DFT results

According to r2SCAN, a neutral W vacancy in WAl12 in Im-3 (W-rich) has an unrelaxed formation energy E_f of 2.19 eV and a variation of the total magnetic moment of 0.0 Bohr magnetons.
At the r2SCAN level, the (112) facet of Cr1 Fe2 Rh1 in No. 139 (outermost layer Cr1 Fe2 Rh1, subsurface Cr1 Fe2 Rh1) shows a scalar surface stress ½ Tr f (positive if tensile) of 1.5 N/m.